Relaxed structures from a DFT study of randomly placed F atoms on Co sites in CoSi2 (Fm-3m); 5.8 per 100 lattice sites, or 17% of the Co sites

They can include metastable forms, forms that only their symmetry keeps from distorting, and reference structures, such as a clean host or a free molecule. Many lattices were held, and may come from another functional. Learned potentials proposed many of the starting structures, and made any amorphous part.

A periodic cell (57 Co, 12 F and 138 Si atoms), relaxed in PBEsol with the lattice free:
207
Lattice="5.3483 -7.9923 8.07 -10.6714 -7.9994 -2.7141 8.0126 -8.0324 -10.7936" pbc="T T T"
Si -1.226 -14.808 -12.372
Co -0.133 -15.93 -10.812
Co 2.727 -13.499 -10.776
Co 7.891 -8.019 -10.706
Si 4.049 -9.683 -9.755
Si 1.199 -17.336 -9.661
Si -4.155 -14.491 -9.617
Si -1.424 -17.291 -9.471
Si 6.474 -9.41 -9.511
Si 1.347 -14.794 -9.425
Si -1.284 -12.084 -9.431
Si 1.329 -12.128 -9.435
Si 3.895 -12.145 -9.387
Si -1.358 -14.697 -9.331
Si 6.768 -12.07 -9.342
Si 3.833 -14.854 -9.245
Co 5.336 -13.401 -8.16
Co -2.685 -10.731 -8.182
Co 0.016 -18.523 -8.111
Co -2.967 -15.784 -8.12
F -6.092 -12.67 -8.136
Co 2.646 -10.755 -8.11
Co 7.933 -10.598 -8.113
Co 0.054 -13.523 -7.989
F 2.961 -17.128 -7.757
F 4.391 -8.301 -7.691
Si -1.07 -11.833 -6.984
Si -1.445 -17.284 -6.884
Si -4.04 -12.04 -6.871
Si 1.361 -19.937 -6.816
Si 1.35 -17.282 -6.79
Si 4.017 -12.106 -6.77
Si 6.69 -12.061 -6.767
Si 9.348 -11.95 -6.753
Si -3.99 -9.37 -6.845
Si 1.33 -9.356 -6.751
Si -1.359 -9.345 -6.799
Si 1.426 -14.815 -6.73
Si 6.722 -14.678 -6.695
Si 4.087 -14.635 -6.679
Si -4.274 -14.447 -6.725
Si 1.39 -12.067 -6.726
Si 6.7 -9.379 -6.72
Si 4.051 -6.714 -6.732
Si -1.232 -14.948 -6.613
Si -6.912 -11.811 -6.589
Si 3.784 -9.573 -6.625
Si 4.265 -17.535 -6.541
F -2.29 -12.702 -6.107
Co -5.275 -10.788 -5.478
Co 5.317 -10.713 -5.498
Co 2.665 -18.622 -5.351
Co 5.358 -16.006 -5.399
Co 2.667 -13.4 -5.382
Co 8.034 -13.306 -5.403
Co 0.01 -10.686 -5.395
Co -2.667 -8.078 -5.415
Co 2.725 -7.974 -5.292
F 0.033 -16.704 -4.671
Si 4.165 -19.867 -4.258
Si -4.259 -9.159 -4.331
Si 1.22 -19.886 -4.154
Si -4.132 -14.654 -4.231
Si 3.842 -9.538 -4.176
Si 6.753 -9.47 -4.227
Si -1.235 -9.28 -4.17
Si 6.699 -20.076 -4.058
Si 9.272 -17.277 -4.139
Si 9.353 -14.627 -4.092
Si 12.024 -14.609 -4.084
Si -1.489 -14.502 -4.124
Si -3.963 -12.125 -4.085
Si 4.049 -12.066 -4.066
Si 1.368 -11.959 -4.099
Si 6.672 -12.014 -4.108
Si 9.356 -11.956 -4.075
Si -6.726 -9.358 -4.109
Si -4.02 -6.662 -4.12
Si -1.329 -6.706 -4.117
Si 6.686 -17.38 -4.049
Si 4.071 -17.295 -3.974
Si 4.071 -14.671 -4.002
Si 6.727 -14.689 -4.037
Si -6.683 -11.976 -3.998
Si -9.36 -9.285 -4.033
Si 1.308 -9.324 -4.04
Si 1.277 -6.679 -3.996
Si 1.248 -3.977 -3.998
Si -1.499 -17.458 -3.88
Si 1.508 -17.457 -3.854
Si 1.426 -14.51 -3.902
Si -1.502 -11.828 -3.884
Si 3.958 -6.677 -3.905
F 3.237 -21.388 -3.624
F 5.252 -8.77 -3.36
F -3.574 -9.982 -2.903
Co -2.701 -15.925 -2.793
Co -0.088 -13.259 -2.757
Co -5.463 -7.944 -2.812
Co 5.349 -18.779 -2.711
Co 8.042 -16.053 -2.693
Co 2.649 -15.971 -2.704
Co -5.296 -13.271 -2.695
Co 5.403 -13.321 -2.669
Co 10.726 -13.264 -2.74
Co 2.715 -10.667 -2.655
Co -8.002 -10.619 -2.7
Co 7.944 -10.553 -2.682
Co -2.645 -5.468 -2.727
Co 2.662 -5.338 -2.69
Co -0.005 -18.714 -2.635
Co -0.097 -8.119 -2.573
Si 1.551 -20.098 -1.572
Si 9.325 -14.613 -1.552
Si 1.494 -12.202 -1.546
Si 6.908 -12.201 -1.529
Si -1.564 -11.843 -1.461
Si 1.522 -9.177 -1.489
Si -4.124 -6.695 -1.529
Si -1.205 -6.57 -1.463
Si -4.155 -4.191 -1.472
Si -1.139 -4.142 -1.508
Si 6.691 -17.398 -1.376
Si 4.039 -17.344 -1.384
Si 4.067 -14.727 -1.356
Si -1.349 -14.626 -1.352
Si 3.968 -12.105 -1.405
Si 9.373 -11.971 -1.42
Si -9.367 -9.332 -1.378
Si -6.716 -9.255 -1.403
Si -6.717 -6.638 -1.386
Si -1.336 -17.262 -1.335
Si 1.318 -17.328 -1.337
Si 11.743 -14.842 -1.283
Si 1.318 -14.679 -1.323
Si 6.713 -14.74 -1.336
Si -3.985 -14.596 -1.304
Si -6.657 -11.909 -1.338
Si 6.56 -9.206 -1.31
Si 1.355 -6.627 -1.289
Si 3.993 -6.622 -1.251
Si 1.402 -3.934 -1.339
Si -4.063 -12.051 -1.248
Si -3.889 -9.12 -1.229
Si -1.353 -9.47 -1.117
Si 4.135 -9.57 -1.038
F -2.618 -3.467 -0.744
F 0.749 -11.332 -0.184
Co 5.386 -16.051 -0.021
Co -0.011 -15.98 -0.031
Co 2.744 -13.391 -0.016
Co 8.175 -13.422 -0.009
Co -2.605 -13.24 0.015
F 6.184 -11.397 -0.032
Co -5.238 -10.482 -0.033
Co 2.714 -8.056 0.007
Co 0.071 -5.242 0.019
F -2.031 -7.144 0.08
Si 9.17 -11.817 1.201
Si -3.781 -9.242 1.247
Si -1.35 -17.288 1.313
Si -1.332 -14.654 1.33
Si 1.364 -14.703 1.313
Si 4.04 -14.729 1.322
Si 6.718 -14.728 1.314
Si -3.993 -14.595 1.323
Si -6.64 -11.898 1.331
Si -1.035 -9.499 1.296
Si 3.947 -12.056 1.395
Si -3.995 -11.915 1.369
Si 4.059 -9.359 1.414
Si 6.694 -9.126 1.441
Si 1.427 -6.609 1.362
Si 4.013 -6.591 1.379
Si 1.374 -3.926 1.394
Si 6.828 -12.184 1.514
Si 1.471 -12.12 1.466
Si -1.361 -12.03 1.453
Si 1.439 -9.233 1.489
Si -1.115 -6.505 1.529
Co 0.047 -13.306 2.632
Co 5.355 -13.337 2.648
Co -2.685 -15.978 2.665
Co -5.326 -13.248 2.672
Co 2.685 -10.68 2.693
Co -2.568 -10.554 2.659
Co 7.896 -10.584 2.667
Co 0.03 -7.958 2.701
Co 5.305 -7.917 2.713
Co 2.697 -5.239 2.723
Si -1.349 -14.605 3.936
Si -4.039 -14.644 3.985
Si -3.965 -11.968 3.974
Si -1.279 -11.969 4.015
Si 3.988 -12.013 4.035
Si 4.001 -9.279 4.039
Si 1.378 -12.014 4.054
Si -1.217 -9.303 4.082
Si 1.373 -9.313 4.056
Si 6.62 -9.269 4.072
Si 1.376 -6.613 4.057
Si 3.987 -6.602 4.078
Co -2.631 -13.291 5.284
Co 0.061 -10.691 5.417
Co 5.303 -10.628 5.408
Co 2.666 -7.989 5.424
Si 4.083 -9.191 6.657

A periodic cell (57 Co, 12 F and 138 Si atoms), relaxed in PBEsol with the lattice free:
207
Lattice="8.0295 8.0181 -5.3598 -10.732 8.0263 -2.7066 0.0154 8.0027 13.3998" pbc="T T T"
F -2.746 15.226 -7.455
Si -4.214 14.504 -6.569
Si -1.258 14.569 -6.559
Co -0.049 10.667 -5.439
Co -2.724 13.315 -5.321
Si 3.973 6.646 -4.058
Si -3.981 9.35 -4.066
Si 6.702 9.374 -4.085
Si -1.341 12.009 -4.055
Si 1.259 12.04 -4.112
Si -6.69 12.084 -4.078
Si 1.305 14.756 -4.09
Si 3.864 9.262 -3.985
Si -1.357 9.35 -4.008
Si 1.287 9.36 -4.044
Si -4.026 12.047 -3.966
Si -4.056 14.711 -4.026
Si -1.419 14.733 -4.045
Si -6.543 9.576 -3.931
Si 3.839 12.27 -3.799
Co -5.465 8.004 -2.832
Co 5.39 8.064 -2.805
Co -0.023 13.442 -2.794
Co 2.682 5.326 -2.716
Co -8.035 10.701 -2.747
Co 2.684 10.748 -2.697
Co -5.396 13.395 -2.69
Co -2.744 16.048 -2.7
Co -0.043 8.046 -2.634
Co -2.683 10.669 -2.646
Si -4.172 6.552 -1.56
Si -4.271 9.526 -1.601
Si -1.53 12.239 -1.588
Si -1.271 3.972 -1.467
Si 1.492 9.248 -1.458
Si 1.473 12.224 -1.517
Si -4.083 4.027 -1.407
Si 1.371 3.979 -1.393
Si -1.259 6.536 -1.437
Si 1.352 6.636 -1.399
Si -6.712 6.715 -1.37
Si 4.046 6.695 -1.397
Si -1.329 9.337 -1.378
Si 4.074 9.356 -1.362
Si -6.71 12.036 -1.359
Si -1.353 14.756 -1.402
Si 1.243 14.752 -1.412
Si -1.424 17.35 -1.363
Si -4.06 17.362 -1.352
Si -6.752 9.345 -1.35
Si 6.671 9.343 -1.344
Si -9.337 9.466 -1.334
Si -4.076 12.084 -1.334
Si 4.017 12.077 -1.265
Si -4.033 14.704 -1.338
F -3.347 8.127 -0.902
F -0.088 11.31 -0.905
Co -8.112 8.039 -0.071
Co -0.028 5.278 -0.044
Co -5.302 5.397 -0.012
Co 2.713 8.002 -0.047
Co -5.353 10.643 -0.036
Co 5.374 10.743 -0.008
Co -8.051 13.347 0.028
Co -2.602 13.337 0.009
Co -5.406 16.018 0.013
Co -0.026 16.037 -0.003
Co -2.736 18.694 0.044
Co 2.519 13.424 0.097
F -2.711 3.515 0.843
Si -1.646 6.815 1.04
Si 1.263 9.563 1.026
Si 1.547 6.47 1.108
Si -1.21 9.214 1.092
Si -9.331 11.917 1.182
Si -6.553 14.494 1.158
Si -1.431 14.817 1.221
Si 1.145 17.485 1.195
Si 1.39 3.99 1.306
Si 4.036 6.688 1.322
Si -9.437 9.342 1.316
Si -6.765 9.346 1.304
Si 4.035 9.328 1.279
Si -6.68 11.949 1.322
Si -4 12.002 1.298
Si -1.288 12.033 1.29
Si 3.94 12.032 1.324
Si -4.01 14.675 1.318
Si -4.037 17.328 1.318
Si -1.422 17.393 1.31
Si -1.371 20.061 1.34
Si -4.025 6.708 1.366
Si -4.093 9.403 1.356
Si 3.907 14.846 1.382
Si -1.168 4.307 1.542
Si 6.522 11.895 1.514
Si 1.202 12.085 1.457
Si 1.237 14.739 1.486
F 0.563 7.342 2.142
Co -2.498 10.583 2.476
Co -0.065 2.675 2.616
Co 2.6 10.614 2.58
Co 5.316 13.461 2.583
Co -5.366 8.043 2.663
Co -8.126 10.699 2.654
Co -5.336 13.303 2.657
Co -2.688 15.99 2.725
Co -0.04 18.695 2.722
Co -2.66 21.489 2.665
Co -2.58 5.574 2.886
F -7.213 15.879 3.255
F 2.619 16.809 3.305
F -0.775 13.315 3.351
Si -0.967 9.218 3.745
Si -4.181 9.543 3.797
Si 4.074 9.479 3.849
Si -1.215 17.189 3.843
Si -1.416 3.949 3.949
Si 4.031 12.025 3.932
Si 1.396 14.6 3.921
Si -4.139 17.309 3.893
Si -1.35 20.154 3.93
Si -4.204 6.627 4.03
Si -6.788 9.342 3.963
Si -6.697 11.946 3.975
Si 1.43 11.884 4.043
Si -4.027 11.997 3.996
Si 6.695 12.097 4.031
Si -4.027 14.643 4.034
Si 6.717 14.714 3.967
Si -6.621 17.511 4.029
Si -3.951 19.958 3.993
Si 4.123 14.625 4.109
Si -1.112 6.762 4.237
Si 1.538 9.172 4.167
Si -1.539 11.732 4.16
Si -9.266 11.848 4.177
Si -6.484 14.475 4.158
Si -1.522 14.751 4.2
Si 1.187 17.533 4.207
Si 1.348 6.656 4.288
F -2.99 8.861 4.871
Co -0.019 10.628 5.297
Co 5.329 10.693 5.303
Co 2.662 13.332 5.272
Co -8.044 13.361 5.288
Co 0.09 15.875 5.258
Co -0.091 21.404 5.335
Co -5.383 10.618 5.357
Co -2.742 13.259 5.401
Co -5.338 16.049 5.42
Co 5.327 16.081 5.421
F -1.959 17.892 5.394
Co 2.638 18.737 5.434
F -0.002 4.761 6.134
Si 6.554 14.597 6.543
Si -6.549 17.552 6.545
Si -1.529 6.924 6.593
Si -3.922 19.998 6.576
Si 1.373 6.642 6.688
Si -4.029 9.279 6.677
Si 1.327 9.415 6.667
Si -6.719 12.011 6.671
Si -4.075 11.967 6.729
Si -1.348 11.972 6.73
Si 1.339 12.001 6.69
Si 4.007 12.053 6.668
Si -6.676 14.604 6.656
Si -4.009 14.622 6.711
Si -1.33 14.576 6.706
Si 1.35 14.614 6.712
Si 3.973 14.648 6.716
Si -9.295 14.73 6.667
Si 1.369 17.298 6.693
Si -1.339 20.096 6.73
Si 1.304 20.105 6.703
Si -1.244 9.367 6.79
Si -1.125 17.112 6.824
Si -4.08 17.279 6.813
Si 3.988 17.419 6.802
Co 0.086 7.925 7.956
Co -2.726 10.57 8.012
Co 2.691 10.628 8.024
Co -5.399 13.332 8.028
Co 0.005 13.294 8.048
Co 5.418 13.316 7.994
Co -2.646 16.008 8
Co 2.653 15.991 8.032
F -7.424 16.922 8.017
Co -5.241 18.778 7.988
Si -9.183 14.857 9.153
Si 1.234 9.364 9.256
Si -4.042 12.022 9.339
Si -3.992 14.667 9.313
Si -1.299 9.286 9.368
Si -1.326 11.937 9.362
Si -6.689 12.037 9.405
Si 1.352 11.981 9.389
Si 4.039 12.035 9.359
Si -6.699 14.585 9.378
Si -1.324 14.658 9.357
Si 1.316 14.67 9.372
Si -3.884 9.513 9.589
Co -2.673 13.302 10.707
Co 0.045 10.526 10.763
Si -1.419 9.407 12.225
Si 1.174 9.231 12.291
